DFT results

Calculations on Co5Ga (space group C2/m) with DFT (r2SCAN) yield an elastic shear modulus of 77 GPa and an E of 203 GPa.

With DFT (r2SCAN), we obtain for Fe6RuRh (space group Pmma) an elastic shear modulus of 76 GPa and an E of 201 GPa.

With r2SCAN+rVV10, we obtain for KBaGaC6 (space group P-3m1) an elastic shear modulus of 46 GPa and an E of 115 GPa.

Calculations on CaSO3 (space group P2_1/c) with DFT (r2SCAN) yield an elastic shear modulus of 25 GPa and an E of 67 GPa.

Calculations on BaPtSi3 (space group I4mm) with DFT (r2SCAN) yield an elastic shear modulus of 59 GPa and an E of 146 GPa.

With DFT (r2SCAN), we obtain for Pt3Ag (space group R-3m) an elastic shear modulus of 63 GPa and an E of 173 GPa.

Calculations on Tm8Te (space group P-62m) with DFT (r2SCAN) yield an elastic shear modulus of 35 GPa and an E of 86 GPa.

With DFT-PBEsol, we obtain for NaLaTa2O7 (space group Imma) an elastic shear modulus of 101 GPa and an E of 248 GPa.